Simulation summary

PBE run on Ti₂PbSrO₆ (Fm3̄m) finished: Debye temperature from elastic wave velocities = 556.3 K
PBE run on PdPt₃Si₂ (C222), neutral Pt vacancy (site 3 of 3), 24-atom supercell finished: maximum host-atom displacement = 0.081 Å